Calculated properties

Task: estimate the rev-vdW-DF2 result for CH3OH adsorbed on Rh(211) precovered with 1.7 (EtCp) per nm² (1.78 nm² cell).
Answer: minimum adsorbate–surface O–Rh distance 2.31 Å, d(C–H) in the adsorbate 1.10 Å, d(C–O) in the adsorbate 1.44 Å and d(O–H) in the adsorbate 1.00 Å